compound & space group & theory & Reuss bulk modulus at 300 K by PBEsol [GPa] \\
\hline
Na₂H₅B & Pmc2₁, orthorhombic & PBEsol, Reuss's bound at 300 K & 14 \\
K₆Po₂Te & I4/mmm, tetragonal & PBEsol, Reuss's bound at 300 K & 11.9 \\
Al₅Sc₂Y₃B₂₀ & Cmmm, orthorhombic & PBEsol, Reuss's bound at 300 K & 175.3 \\
Cs2MgHgF6 & Fm-3m & PBEsol, Reuss's bound at 300 K & 57.5 \\
ScTh2PSe4 & C2/c & PBEsol, Reuss's bound at 300 K & 67 \\
RuRe & Pmma, orthorhombic & PBEsol, Reuss's bound at 300 K & 363 \\
chalcopyrite SnMgP₂ & - & PBEsol, Reuss's bound at 300 K & 59.2 \\
MgZn3Te4 & P-4m2 & PBEsol, Reuss's bound at 300 K & 45 \\
PbRhLi₂ & F4̄3m, cubic & PBEsol, Reuss's bound at 300 K & 73 \\
CoAl3O6 & R3 & PBEsol, Reuss's bound at 300 K & 238 \\
gallium orthoniobate (GaNbO₄) & P2/c, monoclinic & PBEsol, Reuss's bound at 300 K & 196 \\
RbSrBi & P4/nmm & PBEsol, Reuss's bound at 300 K & 15.9 \\